At the r²SCAN level, the (101) TiLaN₂ surface [#59] shows a surface formation energy of 1.4 J/m². At the r²SCAN level, MoSc₁₆Bi₁₅S₄₈ [#146] shows a theoretical density of 4.80 g/cc, a ΔE vs. competing phases of 58 meV atom⁻¹ and an atomisation energy per atom of 4.35 eV atom⁻¹.